First-principles data

According to PBEsol ΔSCF on r2SCAN+rVV10 geometries, a surface W atom (bonded to 10 W, and to O of the adsorbate; 0.1 Å above the adsorbate-free surface's top heavy atom) beside intact adsorbed BuOH on bare W(110) (coverage 0.88 per nm²) (remark: its lab check passed, but had no case like this) has a W 4f7/2 core-level binding energy relative to EF (calibrated against one experimental peak) of 31.44 eV and a binding energy offset of the tungsten 4f7/2 photoemission peak from the substrate's own peak of 0.05 eV.